Calculated properties

two-atom system of uncharged Sr and La in free space, lowest electronic state found, relative to the separate atoms by scalar-relativistic Hartree-Fock (remark: not checked against measurements) → interaction energy (1.4 Å apart) 68.44 eV, interaction energy (1.5 Å apart) 49.23 eV, interaction energy (1.6 Å apart) 35.83 eV, interaction energy (1.8 Å apart) 19.06 eV, interaction energy (2 Å apart) 10.23 eV, interaction energy (2.2 Å apart) 5.543 eV
gas-phase dissociation tBuI → tBu + I, parent molecule: tert-butyl iodide by r²SCAN-D4//ωB97X-D3(BJ) (remark: not checked against measurements) → bond dissociation energy at 0 K 2.07 eV
fragmentation Ta(CH3OH)(CH3O)N(a) → Ta(CH3O)N(a) + CH3OH(a) on (10-11)-oriented ε-TaN with nitrogen termination by rev-vdW-DF2 (remark: this method puts whole depositions too far uphill) → reaction energy (each species adsorbed separately) -0.08 eV
B-doped wurtzite Ga0.75Sc0.25N with B on 4.17% of cation sites, stress-free, one quasi-random Ga34Sc12B2N48 cell by LDA (remark: the same calculation in r2SCAN+rVV10 missed its lab check) → optical permittivity perpendicular to c 6.10, optical permittivity along c 6.30
ZrAl3 in I4/mmm, W atom occupying an Al lattice site (WAl), the 4c Al site, D023 structure by RPBE (remark: not checked against measurements) → formation energy relative to that of W's most stable site (extreme Al-rich limit, where a native defect costs no energy) 2.23 eV, formation energy relative to that of W's most stable site (extreme Zr-rich limit, where a native defect costs no energy) 0.07 eV, formation energy relative to that of W's most stable site (chemical potentials midway between their two extremes) 0.60 eV
OH-terminated m-ZrO2(-111) (4.5 bridging OH nm⁻²), C atom (in C9H17N2Zr; bonded to H, 2 C and Zr; one of 5 alike) of the adsorbed product of the step O-H* + ZrCp(NMe2)3 → O-Zr(C5H5)(NMe2)2* + HNMe2, coverage 0.75 per nm² by r²SCAN ΔSCF on r²SCAN+rVV10 geometries (remark: its lab check passed, but had no case like this; the product may have lower forms) → core-level C 1s binding energy (from the vacuum level of the adsorbate-free surface, calibrated to one measured line) 289.19 eV
Mo(110): CCCC* → 2 C2* by optB88-vdW//rev-vdW-DF2 (remark: not checked against measurements) → reaction energy (each species adsorbed separately) -1.01 eV
amorphous SiO2 with 4.1 OH/nm², band of the rock of CH3 bonded to C (the 2nd highest in wavenumber of 3 such; 3 modes per cell) at the reacting site before the step O-H* + O-Hf(NEtMe)3* → (O)2Hf(NEtMe)2* + HNEtMe (earlier: Hf(NEtMe)4 binds at O-H and loses NEtMe as HNEtMe), 1.5 nm² cell by r²SCAN+rVV10 (remark: one small patch, and a learned potential made the glass) → share of the named motion in the band 24 %
monoclinic HfO2 in P21/c, C on O's site next to N on O's site, charge 0, spin 1/2, on the O site with 4 Hf at a mean 2.20 Å and the O site with 3 Hf at a mean 2.08 Å, about C1 symmetry, nucleus: O with 3 Hf at 2.02 to 2.14 Å, 3.1 Å from the atom with the most spin by DD-PBE0 on HSE06 geometries (remark: this charge is never the stable one) → isotropic ¹⁷O hyperfine coupling a -4.04 MHz, axial ¹⁷O hyperfine coupling b (A∥ = a + 2b) -1.79 MHz, quadrupole coupling eQVzz/h of ¹⁷O -0.82 MHz, net spin on the atom (in its Voronoi cell) 0.016 electrons
3C-SiC in F-43m, Pb on Si's site, neutral, 1e20 defects/cm³ by r²SCAN + T-matrix and Boltzmann transport (remark: this method missed its lab check) → mean phonon-defect scattering rate from the mass change alone (2 THz) 4.6 ns⁻¹, mean phonon-defect scattering rate from the mass change alone (3 THz) 69 ns⁻¹, mean phonon-defect scattering rate from the mass change alone (4 THz) 900 ns⁻¹, mean phonon-defect scattering rate from the mass change alone (6 THz) 120 ns⁻¹, mean phonon-defect scattering rate from the mass change alone (8 THz) 63 ns⁻¹, mean phonon-defect scattering rate from the mass change alone (12 THz) 63 ns⁻¹
free-standing defect-free h-BN monolayer with one Ti adatom, at 4% biaxial tensile strain, at the transition state for passing through by r²SCAN+rVV10 → deformation energy of the sheet 10.68 eV
amorphous indium-zinc oxide (1:3 In:Zn), O atom (neighbours Zn at 1.90 Å (which has 3 O), Zn at 1.93 Å (4 O), Zn at 2.01 Å (4 O), In at 2.16 Å (6 O); 3.43 Å from the defect) at an O vacancy (charge +1; the missing O was bonded to 1 In and 3 Zn; nearest metals Zn at 2.0 Å, Zn at 2.2 Å, In at 2.4 Å, Zn at 2.8 Å and Zn at 3.4 Å) by LAK on r²SCAN geometries (remark: not checked against measurements; a learned potential made the glass; it may ionize in a larger cell; this form is never the stable one in HSE06) → isotropic ¹⁷O hyperfine coupling -47.3 MHz, principal ¹⁷O hyperfine value (smallest in size) -38.0 MHz, principal ¹⁷O hyperfine value (middle in size) -38.3 MHz, principal ¹⁷O hyperfine value (largest in size) -65.7 MHz